r2SCAN+rVV10 predicts that Cs4PoS [P4/mmm, No. 123] has a distance to the next valence band of 0.00 eV.
r2SCAN predicts that Ra3In2UO9 [P-3m1, No. 164] has a distance to the next valence band of 0.00 eV.
r2SCAN+rVV10 gives C15H10BF2NO [P-1, No. 2] a distance to the next valence band of 0.20 eV.
r2SCAN+rVV10 predicts that Rb2In2Sb2O [C2/m] has a distance to the next valence band of 0.04 eV.
r2SCAN+rVV10 predicts that TbErNCl3 [C2/m, No. 12] has a distance to the next valence band of 0.54 eV.
r2SCAN gives TlZnAlF6 [Imma, No. 74] a distance to the next valence band of 0.31 eV.
r2SCAN predicts that Cs3SbF8 [P63mc] has a distance to the next valence band of 0.05 eV.
r2SCAN gives NdYCu2O4 [P-3m1] a distance to the next valence band of 0.00 eV.
r2SCAN+rVV10 gives SbSe2 [Cm, No. 8] a distance to the next valence band of 0.47 eV.
r2SCAN gives K2ThW3O12 [R-3m, No. 166] a distance to the next valence band of 0.01 eV.
r2SCAN+rVV10 predicts that K2Ca2USe6 [C2/m, No. 12] has a distance to the next valence band of 0.16 eV.
r2SCAN gives ThOsH6 [R-3m, No. 166] a distance to the next valence band of 0.29 eV.
r2SCAN predicts that Cs2C2O4 [P21/c] has a distance to the next valence band of 0.00 eV.
r2SCAN gives Li2BeGeS4 [I-4, No. 82] a distance to the next valence band of 0.19 eV.
r2SCAN predicts that LaYO2Se [P2_1/m, No. 11] has a distance to the next valence band of 0.27 eV.
r2SCAN predicts that CuMg2InS4 [I-42m, No. 121] has a distance to the next valence band of 0.00 eV.
r2SCAN predicts that Li3AgH4 [Pmn2_1, No. 31] has a distance to the next valence band of 0.32 eV.
r2SCAN+rVV10 gives C10H8Cl2N2S2Sn [C2/c, No. 15] a distance to the next valence band of 0.00 eV.
r2SCAN predicts that ZnVO3F [P21/m] has a distance to the next valence band of 0.00 eV.
r2SCAN predicts that K3La2YO6 [C2/m] has a distance to the next valence band of 0.07 eV.
r2SCAN+rVV10 predicts that C16H22N2 [P-1, No. 2] has a distance to the next valence band of 0.05 eV.
r2SCAN gives BaTiTeO6 [P-31c] a distance to the next valence band of 0.04 eV.
r2SCAN predicts that In3O2F5 [Pnma, No. 62] has a distance to the next valence band of 0.00 eV.
r2SCAN gives Na2Zn3Cl8 [R-3m, No. 166] a distance to the next valence band of 0.00 eV.
r2SCAN+rVV10 gives RbKWS4 [P21/m] a distance to the next valence band of 0.00 eV.
r2SCAN gives Sc6TeO12 [R-3, No. 148] a distance to the next valence band of 0.03 eV.
r2SCAN+rVV10 gives RbNa2AsS4 [I-42m, No. 121] a distance to the next valence band of 0.01 eV.
r2SCAN+rVV10 predicts that In2SiSe3 [P-1, No. 2] has a distance to the next valence band of 0.66 eV.
r2SCAN+rVV10 gives Ag2SnCl4 [I4_1/amd, No. 141] a distance to the next valence band of 0.00 eV.
r2SCAN+rVV10 gives Na4BaSb2 [R-3m, No. 166] a distance to the next valence band of 0.00 eV.
r2SCAN+rVV10 predicts that C12H21NO2 [Cc, No. 9] has a distance to the next valence band of 0.01 eV.
r2SCAN+rVV10 gives Na6HgBr6Cl2 [Fm-3m, No. 225] a distance to the next valence band of 0.00 eV.